{"formula": "free-standing (101) slab of polar orthorhombic (Pca21) HfO2 with 8 cation layers", "case": "bulk P ∥ c, 1×2 cell, 3 × [OH⁻(ads) on the +P face, H⁺(ads) on the −P face] per 73 Å² cell", "xc": "r2SCAN+rVV10", "remark": "not checked against measurements; sensitive to the arrangement of H; the k-mesh can miss a band edge", "ionisation energy of the positively polarised face [eV]": 6.26, "E_vac − E_VBM at the negative polar surface [eV]": 5.43, "electron affinity (positive polarization face) [eV]": 2.48, "electron affinity of the negative polar surface [eV]": 1.65, "calculated band gap (counting any surface states) [eV]": 3.78}